* orthorhombic Co2Ni (space group Immm): PBEsol+DMFT at 600 K with a fixed double counting, paramagnetic Eg (DMFT, paramagnetic) 0.0 eV, m*/m_band (DMFT) 2.20, γ per formula unit (DMFT) 47.7 mJ/(mol K²), largest unscreened (instantaneous) local moment along one axis within DMFT 1.63 Bohr magnetons, maximum persistent local moment μ_loc (one Cartesian component, paramagnetic DMFT) 0.80 Bohr magnetons
* tetragonal Ni5Rh6Be5 (space group P4/mmm), double counting: fixed, kelvin: 600: PBEsol+DMFT at 600 K with a fixed double counting, paramagnetic Eg (DMFT, paramagnetic) 0.0 eV, m*/m_band (DMFT) 1.70, γ per formula unit (DMFT) 70.2 mJ/(mol K²), maximum persistent local moment μ_loc (one Cartesian component, paramagnetic DMFT) 0.40 Bohr magnetons, largest unscreened (instantaneous) local moment along one axis within DMFT 1.17 Bohr magnetons
* TiMn (space group Pm-3m), double counting: fixed, bands: pbesol, kelvin: 600: PBEsol+DMFT at 600 K with a fixed double counting, paramagnetic Eg (DMFT, paramagnetic) 0.0 eV, m*/m_band (DMFT) 1.55, γ per formula unit (DMFT) 10.9 mJ/(mol K²), long-time local moment from DMFT 0.64 Bohr magnetons, instantaneous on-site magnetic moment m_inst (DMFT) 2.07 Bohr magnetons
* NiFe2S3 (space group R-3c), double counting: fixed, bands: r2scan, kelvin: 600: r²SCAN+DMFT at 600 K with a fixed double counting, paramagnetic Eg (DMFT, paramagnetic) 0.0 eV, maximum persistent local moment μ_loc (one Cartesian component, paramagnetic DMFT) 0.88 Bohr magnetons, largest unscreened (instantaneous) local moment along one axis within DMFT 1.68 Bohr magnetons
* hexagonal Ti4Cr2SiC5 (space group P6_3/mmc), double counting: fixed, bands: r2scan, kelvin: 600: r²SCAN+DMFT at 600 K with a fixed double counting, paramagnetic Eg (DMFT, paramagnetic) 0.0 eV, maximum persistent local moment μ_loc (one Cartesian component, paramagnetic DMFT) 0.84 Bohr magnetons, largest unscreened (instantaneous) local moment along one axis within DMFT 2.06 Bohr magnetons
* hexagonal Fe10Ge3Si3 (space group P-62m), double counting: fixed, bands: pbesol, kelvin: 600: PBEsol+DMFT at 600 K with a fixed double counting, paramagnetic Eg (DMFT, paramagnetic) 0.0 eV, m*/m_band (DMFT) 3.16, γ per formula unit (DMFT) 313.7 mJ/(mol K²), maximum persistent local moment μ_loc (one Cartesian component, paramagnetic DMFT) 1.49 Bohr magnetons, largest unscreened (instantaneous) local moment along one axis within DMFT 2.19 Bohr magnetons
* hexagonal Sr2CoPdAs2 (space group P-6m2), double counting: fixed, bands: r2scan, kelvin: 600: r²SCAN+DMFT at 600 K with a fixed double counting, paramagnetic Eg (DMFT, paramagnetic) 0.0 eV, maximum persistent local moment μ_loc (one Cartesian component, paramagnetic DMFT) 1.37 Bohr magnetons, largest unscreened (instantaneous) local moment along one axis within DMFT 1.69 Bohr magnetons
* hexagonal BaSr2Cu3O6 (space group P6/mmm), double counting: following, kelvin: 600: r²SCAN+DMFT at 600 K, paramagnetic Eg (DMFT, paramagnetic) 0.0 eV
* trigonal Ti6O (space group P-31m): PBEsol+DMFT at 600 K with a fixed double counting, paramagnetic Eg (DMFT, paramagnetic) 0.0 eV, m*/m_band (DMFT) 1.21, γ per formula unit (DMFT) 13.1 mJ/(mol K²), instantaneous on-site magnetic moment m_inst (DMFT) 1.64 Bohr magnetons, long-time local moment from DMFT 0.11 Bohr magnetons
* cubic Mn2VGe (space group Fm-3m), double counting: fixed, bands: r2scan, kelvin: 600: r²SCAN+DMFT at 600 K with a fixed double counting, paramagnetic Eg (DMFT, paramagnetic) 0.0 eV, maximum persistent local moment μ_loc (one Cartesian component, paramagnetic DMFT) 0.70 Bohr magnetons, largest unscreened (instantaneous) local moment along one axis within DMFT 2.11 Bohr magnetons
* tetragonal TiNb2Mn4Al (space group P4/mmm), double counting: fixed, bands: pbesol, kelvin: 600: PBEsol+DMFT at 600 K with a fixed double counting, paramagnetic Eg (DMFT, paramagnetic) 0.0 eV, m*/m_band (DMFT) 1.96, γ per formula unit (DMFT) 58.8 mJ/(mol K²), maximum persistent local moment μ_loc (one Cartesian component, paramagnetic DMFT) 0.97 Bohr magnetons, largest unscreened (instantaneous) local moment along one axis within DMFT 2.21 Bohr magnetons
* tetragonal Co3Si5 (space group I4/m): r²SCAN+DMFT at 600 K with a fixed double counting, paramagnetic Eg (DMFT, paramagnetic) 0.0 eV, m*/m_band (DMFT) 1.24, γ per formula unit (DMFT) 8.2 mJ/(mol K²), largest unscreened (instantaneous) local moment along one axis within DMFT 1.29 Bohr magnetons, maximum persistent local moment μ_loc (one Cartesian component, paramagnetic DMFT) 0.18 Bohr magnetons